First-principles data

When the Σ83 (735)[11-2] symmetric tilt grain boundary in fcc Rh is calculated with DFT (r2SCAN), the shortest Rh-Rh distance is 2.47 Å.